DFT results

tetragonal Fe₂Pd₃Zn (P4/mmm, No. 123) by r²SCAN => cell volume per atom 13.8 Å³/atom
rhombohedral AgZn₂Ga (R3m, No. 160), sheared by +2.25% between the [11̄00] and [112̄0] axes by r²SCAN (remark: without LO-TO splitting) => ω_max(Γ) 205 cm⁻¹
L12 Pd₃Sn (Pm3̄m, No. 221), -1.5% isotropic strain within the (111) plane by SG4 => calculated bandgap 0.00 eV
kotulskite (PdTe) (P63/mmc), +1% biaxial strain in the (0001) plane by GGA-PBEsol (remark: without LO-TO splitting) => ω_max(Γ) 194 cm⁻¹
In2PAs (R3m) by PET-MAD-S 1.6 (machine-learned potential) => lowest zone-centre optic mode frequency (negative when imaginary) 37.45 cm⁻¹
ZrCo4Sn (F-43m) by LDA (VWN) => magnetic moment 0.51 μB per atom
Ti6PtPd (Pm-3) by r²SCAN => heat of formation -0.52 eV atom⁻¹
tetragonal ordered LaRuSi₀.₇₅Ge₀.₂₅ (I4mm, No. 107), at a pressure of 1 GPa by r²SCAN => lowest zone-centre optic mode frequency (negative when imaginary) 84.88 cm⁻¹